Simulation summary

crystal & system & theory & remark & energy change from the stoichiometric interface (relative to O2 at 0 K, uncorrected) [eV per O removed] \\
\hline
polar Pca2_1 Hf$_{0.5}$Zr$_{0.5}$O$_2$(001) slab between the Ti faces of two TiN(111) electrodes shorted together & 8 cation planes thick, ordered alloy, rock-salt TiN strained to fit the film, abrupt single-domain model, polarization counted from cubic fluorite, with 1/2 O removed for each outermost cation at its top interface, polarized away from the top interface & spin-polarized r²SCAN+rVV10 on geometries relaxed without spin & not checked against measurements; the film became distorted at an interface; the reference film became distorted at an interface; includes any change in the interface's reconstruction & 5.73 \\
a shorted capacitor of polar (Pca21) Hf0.5Zr0.5O2 (001) between W(110) electrodes & 8 cation planes thick, ordered alloy, bcc W strained to fit the film, abrupt single-domain model, polarization counted from cubic fluorite, with 1 O removed for each outermost cation at its top interface, polarized away from the top interface & LDA on r²SCAN+rVV10 geometries & not checked against measurements; includes any change in the interface's reconstruction & 4.71 \\
ferroelectric Pca2_1 Hf$_{0.5}$Zr$_{0.5}$O$_2$(111) film sandwiched between Ru(0001) electrodes under short-circuit conditions & 6 cation planes thick, ordered alloy, hcp Ru strained to fit the film, abrupt single-domain model, polarization counted from cubic fluorite, with 1/4 O removed for each outermost cation at its top interface, polarized toward the top interface & r²SCAN+rVV10 & not checked against measurements; includes any change in the interface's reconstruction & 4.14 \\
a shorted capacitor of polar (Pca21) Hf0.5Zr0.5O2 (001) between Mo(110) electrodes & 8 cation planes thick, ordered alloy, bcc Mo strained to fit the film, abrupt single-domain model, polarization counted from cubic fluorite, with 1/6 O removed for each outermost cation at its top interface, polarized away from the top interface & PBEsol with a finer k-mesh on r²SCAN+rVV10 geometries & not checked against measurements; includes any change in the interface's reconstruction & 4.23 \\